Neutral C at an interstitial site in tetragonal Pd5AuCu2 (No. 139) (32 atoms/cell) was studied in vdW-DF2, where its D(E) averaged from about 0.4 eV below to about 0.4 eV above E_F equals 0.736 states/eV per atom.

A Sb-for-Nb substitution in orthorhombic NbTe5 (No. 63) (1 out of 6) was studied in MACE-MPA-0 (machine-learned potential) (remark: doubtful: it includes the strain energy of another functional's geometry), where its ΔE_sub equals 2.12 eV.

Within AM05, a P-for-C substitution (next to 3 V and 3 Zr) in trigonal Zr3VIn2C2 (No. 156) (1 out of 8) (remark: doubtful: it includes the strain energy of another functional's geometry) is found to have a ΔE_sub of -0.35 eV.

Within PBEsol, a neutral F interstitial in triclinic CsSnGaF6 (No. 1) (27 atoms/cell) is found to have a M_tot per cell of 1 Bohr magnetons.

Within HSE06, orthorhombic Rb2Mg2BiAs (No. 74) is found to have a calculated band gap E_g of 1.20 eV.

monoclinic Y3Cu4Si2(001) surface (No. 12) (d_slab = 23.0 Å) was studied in PBEsol (remark: doubtful: the cells may differ in a second way, such as a distortion that only some of them made, so their differences needn't come from the stated change), where its D(E) averaged from about 0.2 eV below to about 0.2 eV above E_F equals 0.503 states/eV per atom.

trigonal CsYSnCl6 (No. 149) was studied in PBEsol, where its volume per atom equals 36.7 Å^3/atom.

A Na-for-Sc substitution (site 1 of 2) in rhombohedral Y3ScO6 (No. 148) (1 out of 4) was studied in r2SCAN, where its M_tot per cell equals 2 Bohr magnetons and its maximum local spin moment equals 0.200 Bohr magnetons.

Within PBEsol, Hf2AlN (R-3m) is found to have a C13 of 101.4 GPa, a C33 of 258.4 GPa, a C44 of 89.11 GPa, a Poisson's ratio ν_H in the Hill approximation of 0.253, a polycrystalline P-wave velocity of 5.151 km s⁻¹ and an isotropic aggregate V_S of 2.964 km s⁻¹.

Within r2SCAN, a substitutional Ga impurity in gamma-Ni (1 out of 27) is found to have an a-axis length of 3.485 Å, a ⟨d⟩ from the doped site to its 12 NNs of 2.475 Å and an atomic volume change ΔΩ/Ω_0 of 0.772 %.

Within HSE06, tetragonal KScTe4 (No. 125) is found to have a bulk modulus B of 31 GPa.

Within HSE06, the (010) surface of ScInAlN3 (C2/c) (9.3 Å film) is found to have an ionisation energy of 5.25 eV.

Within mTASK, cubic ZrNiCuAl(110) surface (No. 216) (d_slab = 6.5 Å) is found to have a D(E) averaged from about 0.2 eV below to about 0.2 eV above E_F of 0.526 states/eV per atom.

Within GW (G0W0 from r²SCAN), a two-dimensional crystal of trigonal As2Se3 (No. 164) (1-layer) is found to have a calculated band gap E_g of 1.29 eV. Experimentally, bulk As2Se3 (phase not stated) has an optical gap of 1.78 eV (single crystal, 298 K, photon energy where absorption coefficient is 100 cm-1).

Within HSE06, BaRh2In (R-3m) is found to have a calculated band gap E_g of 0.00 eV.

monoclinic MgHgZn2SeS3 (No. 8) was studied in r2SCAN, where its direction-averaged hole mass m_h (harmonic mean) equals 0.543 m0, its Voigt–Reuss–Hill shear modulus equals 22.88 GPa, its Hill-averaged Young's modulus equals 61.29 GPa, its mixing energy relative to MgHgZn2Se4 and MgHgZn2S4 in the Cm structure equals -7.365 meV atom⁻¹, its Poisson's ratio ν_H in the Hill approximation equals 0.339 and its polycrystalline P-wave velocity equals 4.399 km s⁻¹.

Within rVV10, a P-for-S substitution (site 4 of 5) in trigonal ZrMo3S5Te3 (No. 156) (1 out of 20) is found to have a ΔE_sub of 1.84 eV.

Within HSE06, a neutral Ba monovacancy in monoclinic Ba2CN2Br2 (No. 12) (28-atom simulation cell, with respect to the elemental phases) (remark: doubtful: it includes the strain energy of another functional's geometry) is found to have an energy of formation of 8.24 eV.

A Si-for-Al substitution in rhombohedral Zr2V3Al (No. 166) (1 out of 4) was studied in AM05, where its D(E) averaged from about 0.4 eV below to about 0.4 eV above E_F equals 1.507 states/eV per atom.

cubic Np4As3P (No. 229) was studied in MACE-MPA-0 (machine-learned potential), where its Θ_D (elastic) equals 140.8 K.

tetragonal Ti4Ru5Ge(101) surface (No. 123) (d_slab = 9.0 Å) was studied in r2SCAN, where its D(E) averaged from about 0.2 eV below to about 0.2 eV above E_F equals 0.401 states/eV per atom.

tetragonal LaRhAsF(101) surface (No. 129) (d_slab = 10.9 Å) was studied in MS-B86bl (remark: doubtful: it includes the strain energy of another functional's geometry), where its surface energy γ equals 0.82 J/m².

orthorhombic PrNiGe2 (No. 63) was studied in PBEsol, where its volume per atom equals 17.9 Å^3/atom.

Within r2SCAN, neutral H at an interstitial site in trigonal NaBaGaF6 (No. 149) (27 atoms/cell) (remark: doubtful: two programs disagree under PBEsol) is found to have a maximum local spin moment of 0.832 Bohr magnetons.